Calculations on TiGeO4 (space group I41md) with HSE06 yield a calculated minimum direct band gap of 3.16 eV and a calculated SOC-corrected band gap of 3.16 eV.
With r²SCAN, we obtain for the (203) surface of Nb4MoMn (space group P4/mmm) (no spin) a WF of 3.96 eV.
With r2SCANh, we obtain for Er2Be2GeO7 (space group P-421m) an εs of 12.1.
With r²SCAN, we obtain for gersdorffite (nickel sulfarsenide) (space group P2_13) a formation energy from the elements of -0.38 eV atom⁻¹.
Calculations on Nd2Mg7 (space group R-3m) with r2SCAN+rVV10 yield a rigidity modulus of 21 GPa and an E of 54 GPa.
With r²SCAN, we obtain for Zr2Se2S (space group C2/m) a ratio of the two largest principal plasma energies (smaller/larger) of 0.99, a solar-weighted absorptance of a planar surface of 55 %, a visible light transmission (VLT) at 10 nm film thickness of 65 %, a negative of the ratio of the real to the imaginary part of the permittivity at 633 nm of 0.00, a reflectance R at λ = 633 nm of 29 % and a polarization-dependent reflectance difference (633 nm) of 6 points.
Calculations on the PdIn3Sn4 (213) surface (space group I4/mmm) with r2SCAN+rVV10 (remark: perhaps lowered by a distortion) yield a γ_surf of 0.25 J/m2.
Calculations on MgAs2O6 (space group P-31m) with r²SCAN yield a ρ of 5.01 g/cm³, a formation energy with respect to competing phases of -49 meV per atom and a cohesive energy of 4.49 eV atom⁻¹.
With r2SCAN+rVV10, we obtain for Rb3Ag3As2 (space group R-3m) a ρ of 5.20 g/cm³, a formation energy with respect to competing phases of -40 meV per atom and a cohesive energy of 2.68 eV atom⁻¹.
With HSEsol, we obtain for LiGaSi (space group F-43m) a formation energy from the elements of -0.23 eV atom⁻¹.
With perturbation theory (r2SCAN), we obtain for AgZnGaS3 (space group Cm) an electronic dielectric constant supplied to AMSET of 6.0.
With r²SCAN, we obtain for Mg2MnGa3 (space group R-3m) a bulk modulus B of 67 GPa.
With r²SCAN, we obtain for Zn2TeO5 (space group C2/c) a magnetization M of 0.00 μ_B/atom.
With a symmetry test for piezoelectricity, we obtain for ZnScGaO4 (space group P2/m) a maximum electromechanical coupling coefficient k_t² of 0.0 %, a piezoelectric charge coefficient d33 along the direction of its maximum of 0.0 pC/N, an absolute c-axis piezoelectric strain coefficient d33 of 0.0 pC/N, a maximum longitudinal piezoelectric stress coefficient of 0.00 C/m2, a largest transverse piezoelectric stress coefficient e31,f of a film clamped in plane of 0.00 C/m2 and a largest g33 over all crystal orientations of 0.0 mV m/N.
Calculations on olivine-type cadmium orthogermanate (space group Pnma) with r²SCAN yield a max. principal κL (300 K, BTE, r2SCAN) of 4.82 W m-1 K-1.
Calculations on HfCuCd2 (space group I4/mmm) with r²SCAN yield a ρ of 10.63 g/cm³, a formation energy with respect to competing phases of 48 meV per atom, a cohesive energy of 3.16 eV atom⁻¹ and a density of states at the Fermi level of 0.39 per eV per atom.
With Boltzmann equation in r2SCAN+rVV10, with Hg's mass set to 111.3, we obtain for MgHgTe2 (space group I-42d) (temperature: 300, mass of: Hg, mass: 111.3) a relative coherence contribution to the lattice thermal conductivity at 300 K (BTE, r2SCAN, one element's mass changed) of 9.56 %, a four-phonon contribution to the total scattering rate of heat-carrying phonons at 300 K with one element's mass modified (BTE, r2SCAN) of 36.5 %, a phonon MFP at 50% κL accumulation at 300 K from the r2SCAN BTE with the atomic mass of one element modified of 29.3 nm, a κL along a at 300 K (BTE, r2SCAN, one element's mass modified) of 0.98 W m-1 K-1, a b-direction κph at 300 K from the Peierls–Boltzmann equation at the r²SCAN level, with one element assigned a different atomic mass of 0.98 W m-1 K-1 and a c-axis lattice thermal conductivity at 300 K from the Boltzmann transport equation in r2SCAN with the atomic mass of one element altered of 0.96 W m-1 K-1.
With rev-vdW-DF2, we obtain for cristobalite-type boron phosphate a formation energy from the elements of -2.38 eV atom⁻¹.
With r2SCAN+rVV10, we obtain for CsHg3Bi (space group I4mm) a bulk modulus B of 28 GPa.
Calculations on Pd3Bi2S2 (space group I2_13) with Ziman's formula (on r2SCAN's electron-phonon coupling, with PBEsol's spin-orbit correction) yield a temperature coefficient of the phonon-limited resistivity at 300 K (r2SCAN, with any spin-orbit correction) of 0.345 % per K.
With r²SCAN, we obtain for ScIn2 (space group Cmmm) a formation energy from the elements of -0.47 eV atom⁻¹.
Calculations on Ca2FeCrO5 (space group Pnma) with r2SCAN+U yield a formation energy from the elements of -2.63 eV atom⁻¹.
With TASK, we obtain for PtSeS (space group P3m1) a calculated Eg of 0.48 eV.
With HSE06, we obtain for Be2TeSe (space group I-42d) a calculated minimum direct band gap of 2.95 eV.